## hexagonal Cu2CoSe3 (space group P-6m2)
hybrid DFT (HSE06) results
largest single-site spin moment (m_max): 2.411 Bohr magnetons

## hexagonal BeCe2As2Te (space group P-6m2), at 3 GPa
DFT (PBEsol) results
largest single-site spin moment (m_max): 0.811 Bohr magnetons

## tetragonal Sr2VSi2O8 (space group P4bm)
DFT (r2SCAN) results
largest single-site spin moment (m_max): 1.020 Bohr magnetons

## tetragonal CeLaTa2Se2 (space group P4mm), on the lattice of CeLaTa2Te2
DFT (PBE) results
largest single-site spin moment (m_max): 0.122 Bohr magnetons

## monoclinic Cr2VAs2I2 (space group C2/m), +2% biaxial strain in the (001) plane, other dimensions held
DFT (PBEsol) results
largest single-site spin moment (m_max): 2.990 Bohr magnetons
strain energy: 5.382 meV/atom
mean in-plane normal stress in the tension-positive convention: 1.952 GPa

## K2SrNiN6O12 (space group Fm-3), at 4.5 GPa
B3LYP results
largest single-site spin moment (m_max): 1.500 Bohr magnetons

## monoclinic MgCd2CoO4 (space group Cm), -4.5% uniaxial strain along [001]
HSEsol results
largest single-site spin moment (m_max): 2.430 Bohr magnetons

## K2MnF4 (space group I4/mmm)
rev-vdW-DF2+U results
largest single-site spin moment (m_max): 4.637 Bohr magnetons
experimental value: ordered moment 4.54 μB (K2NiF4 type, single crystal, for Mn, 4.2 K, neutron scattering)

## Ni-diopside (CaNiSi2O6)
DFT (PBE) results
largest single-site spin moment (m_max): 1.622 Bohr magnetons

## TaVO4 (space group P2/m)
PBEsol+U results
remark: not the ground state
largest single-site spin moment (m_max): 1.962 Bohr magnetons

## rhombohedral LaBiFe2O6 (space group R3)
mBJ results
largest single-site spin moment (m_max): 4.004 Bohr magnetons

## Cr2Cl3I3 (space group Amm2), on the lattice of Ti2Cl3I3
rev-vdW-DF2 results
largest single-site spin moment (m_max): 2.893 Bohr magnetons

## SbVP2Cl2 (space group P-6m2)
DFT (LDA) results
remark: doubtful
largest single-site spin moment (m_max): 0.000 Bohr magnetons

## rhombohedral Na4VSiF12 (space group R-3m)
DFT (PBEsol) results
largest single-site spin moment (m_max): 0.940 Bohr magnetons

## α-MoCl3, -3.6% biaxial strain in the (001) plane
r2SCAN+rVV10 results
largest single-site spin moment (m_max): 1.440 Bohr magnetons

## rhombohedral Mn6InO8 (space group R-3m)
PBE+U results
largest single-site spin moment (m_max): 4.440 Bohr magnetons